{"compound": "TiTaCo6", "space_group": "P4/mmm", "system": "+1.2% uniaxial strain along [100]", "method": "LDA", "unit-cell parameter c [Å]": 7.002, "mass density [g/cm^3]": 11.00, "mean nearest-neighbour (NN) spacing [Å]": 2.468, "shortest Ti–X distance (X in the first shell) [Å]": 2.455, "distance from Ti to its farthest first-shell neighbor [Å]": 2.506, "average strain perpendicular to the loading direction [%]": -0.418}